Q: What does HSE12s+SOC give for the Mo$_{4}$NbW (010) surface [Cmm2, #35] (4.5-Å-thick slab) (remark: doubtful: it includes the strain energy of another functional's geometry)?
A: The surface formation energy is 3.14 J m⁻².

Q: What does hybrid DFT (HSE06) give for the (110) surface of FeRh2In [Fm-3m] (6.5 Å film) (remark: doubtful: it includes the strain energy of another functional's geometry)?
A: The surface formation energy is 1.72 J m⁻².

Task: estimate the WC result for the CuGe$_{2}$Mg$_{3}$Y$_{3}$ (10$\bar{1}$0) surface [P$\bar{6}$2m, #189] (12.4-Å-thick slab) (remark: doubtful: it includes the strain energy of another functional's geometry).
Answer: surface formation energy 1.42 J m⁻²

Task: estimate the hybrid DFT (HSE06) result for the (0001) surface of Ag3Zn3Al [P63/m] (6.7 Å film) (remark: doubtful: it includes the strain energy of another functional's geometry).
Answer: surface formation energy 0.81 J m⁻²

Task: estimate the SCAN result for the AlAs$_{3}$BGa (100) surface [Imm2, #44] (11.3-Å-thick slab) (remark: doubtful: it includes the strain energy of another functional's geometry).
Answer: surface formation energy 0.74 J m⁻²

Task: estimate the DFT-PBEsol result for the (010) surface of Sr2PdO3 [Immm] (8.0 Å film).
Answer: surface formation energy 1.19 J m⁻²

Q: What does PET-MAD-S 1.6 (machine-learned potential) give for the AgCuInSc (110) surface [F$\bar{4}$3m, #216] (11.5-Å-thick slab)?
A: The surface formation energy is 1.22 J m⁻².

Q: What does DFT (r2SCAN) give for the MoO$_{6}$V$_{2}$ (001) surface [P4$_{2}$/mnm, #136] (16.5-Å-thick slab)?
A: The surface formation energy is 0.48 J m⁻².